DFT results

Formula, Space group, Method, Result
Li2BaThBr8, P2/m, r2SCAN+rVV10, electron band mass 18.00 m_0
KAtBr2, R-3m, HSE, theoretical bandgap energy 2.5 eV
C7H8ClNO2, "P2_1/c, monoclinic", r²SCAN, "bandgap (r2SCAN, SOC not included) 3.67 eV"
FrKH2, "R-3m, rhombohedral", r2SCAN+rVV10, theoretical bandgap energy 2.5 eV
CaPd2Si, "Pnma, orthorhombic", r²SCAN, ε_1 at 633 nm 1.7; ε″(633 nm) 16
La3InSe2, "Immm, orthorhombic", r2SCAN+rVV10, ΔH_f -1.7 eV/atom
La3MnO6, "Cmc2_1, orthorhombic", r2SCAN+U, nearest-neighbour bond length d(Mn–O) 1.84 angstrom; nearest-neighbour bond length d(La–O) 2.37 angstrom
La2NiPdGe2, "P-6m2, hexagonal", r²SCAN, n(Pd 4d) per atom summed over filled states 9.2; occupied Pd 4d band centre relative to E_F -3.34 eV; n(Ge 4s) per atom summed over filled states 1.4; occupied Ge 4s band centre relative to E_F -8.43 eV; n(Ge 4p) per atom summed over filled states 3.1; occupied Ge 4p band centre relative to E_F -2.17 eV
Ba5In2Ga, "Pbam, orthorhombic", r²SCAN, atomic volume 42 A^3/atom
In5SnBi2, "Pbam, orthorhombic", r2SCAN+rVV10, nearest-neighbour In–In distance 3.28 angstrom; nearest-neighbour bond length d(In–Sn) 3.28 angstrom; nearest-neighbour bond length d(In–Bi) 3.29 angstrom
Rb2Tl3I5, "C2/m, monoclinic", r2SCAN+rVV10, normalized first moment of the occupied I 5p projected density of states about the VBM -1.38 eV
CuAg5, "Cm, monoclinic", r²SCAN, atomic volume 16 A^3/atom
Sc5CAs2, "Pbam, orthorhombic", r²SCAN, interband part of Im ε(ω) at a photon energy of 0.5 eV 49; interband part of Im ε(ω) at a photon energy of 0.75 eV 29; interband part of Im ε(ω) at a photon energy of 1 eV 23; interband part of Im ε(ω) at a photon energy of 1.25 eV 14; interband part of Im ε(ω) at a photon energy of 1.5 eV 12; interband part of Im ε(ω) at a photon energy of 2 eV 8.2
YRhBi, "P-62m, hexagonal", r²SCAN, mean Bader effective charge Q_B of Y 1.68 e; mean Bader effective charge Q_B of Rh -1.26 e; mean Bader effective charge Q_B of Bi -0.42 e
Hf3RuGa3, "Cmcm, orthorhombic", r²SCAN, ΔH_f -0.6 eV/atom
CuAuZn3, "P2_1/m, monoclinic", r²SCAN, interband part of Im ε(ω) at a photon energy of 3 eV 13; interband part of Im ε(ω) at a photon energy of 5 eV 4.0